Calculated properties

amorphous Ga-Zn oxide (Ga:Zn = 1:5), Zn atom (bonded to 4 O; 3.63 Å from the defect) at an O vacancy holding one H (charge -1; as H on metal; the missing O was bonded to 2 Ga and 1 Zn; nearest metals Ga at 1.4 Å, Ga at 1.6 Å, Zn at 1.7 Å, Zn at 3.2 Å and Zn at 3.3 Å) by HSE06 on r²SCAN geometries (remark: such values missed their lab check; a learned potential made the glass; it may ionize in a larger cell; metals trap two of the electrons, and in HSE06 such forms are almost never as stable as charge +1) => ⁶⁷Zn NMR quadrupolar coupling parameter C_Q 24.2 MHz
a-GaZnO (Ga:Zn = 1:2), Zn atom (bonded to 4 O; 3.27 Å from the defect) at an O vacancy with one H 3.9 Å away (charge -1; as H on metal; the missing O was bonded to 4 Zn; the metals nearest to the vacant site are Zn at 1.6 Å, Zn at 1.8 Å, Zn at 1.9 Å, Zn at 2.1 Å and Zn at 2.9 Å) by HSE06 on r²SCAN geometries (remark: such values missed their lab check; a learned potential made the glass; it may ionize in a larger cell; metals trap two of the electrons, and in HSE06 such forms are almost never as stable as charge +1) => ⁶⁷Zn NMR quadrupolar coupling parameter C_Q -8.3 MHz
a-GaZnO (Ga:Zn = 1:1), Zn atom (bonded to 4 O; 2.50 Å from the defect) at interstitial H (charge +1; as a hydroxyl; nearest metals Ga at 2.4 Å, Zn at 2.5 Å, Ga at 2.6 Å, Zn at 3.1 Å and Zn at 3.1 Å) by HSE06 on r²SCAN geometries (remark: such values missed their lab check; a learned potential made the glass; includes a lasting rearrangement of the glass) => ⁶⁷Zn NMR quadrupolar coupling parameter C_Q 18.6 MHz
amorphous In-Zn oxide (In:Zn = 1:3), Zn atom (bonded to 4 O; 3.61 Å from the defect) at interstitial H (charge -1; as H on metal; nearest metals Zn at 1.6 Å, Zn at 1.9 Å, In at 2.2 Å, Zn at 3.0 Å and Zn at 3.1 Å) by r2SCAN meta-GGA (remark: such values missed their lab check; a learned potential made the glass; usually not the lowest form at this charge) => ⁶⁷Zn NMR quadrupolar coupling parameter C_Q 10.9 MHz, ηQ 0.59
a-InZnO (In:Zn = 1:5), Zn atom (bonded to 4 O; 3.65 Å from the defect) at an O vacancy holding one H (charge -1; as H on metal; the missing O was bonded to 2 In and 2 Zn; nearest metals Zn at 1.8 Å, In at 2.3 Å, In at 2.4 Å, Zn at 2.7 Å and Zn at 3.6 Å) by LAK on r²SCAN geometries (remark: such values missed their lab check; a learned potential made the glass; it may ionize in a larger cell; metals trap two of the electrons, and in HSE06 such forms are almost never as stable as charge +1) => ⁶⁷Zn NMR quadrupolar coupling parameter C_Q -14.6 MHz
a-GaZnO (Ga:Zn = 2:1), Zn atom (bonded to 4 O; 3.18 Å from the defect) at an O vacancy holding one H (charge +1; as H on metal; the missing O was bonded to 2 Ga and 1 Zn; nearest metals Ga at 2.1 Å, Zn at 2.4 Å, Ga at 2.5 Å, Ga at 2.6 Å and Zn at 3.2 Å) by HSE06 on r²SCAN geometries (remark: such values missed their lab check; a learned potential made the glass) => ⁶⁷Zn NMR quadrupolar coupling parameter C_Q -15.9 MHz
a-InZnO (In:Zn = 1:2), Zn atom (bonded to 3 O and 1 H; to 4 O without the defect; 1.86 Å from the defect) at an O vacancy holding one H (charge +1; as H on metal; the missing O was bonded to 4 Zn; nearest metals Zn at 1.9 Å, Zn at 1.9 Å, Zn at 2.0 Å, Zn at 2.5 Å and Zn at 3.5 Å) by LAK on r²SCAN geometries (remark: such values missed their lab check; a learned potential made the glass) => ⁶⁷Zn NMR quadrupolar coupling parameter C_Q -21.1 MHz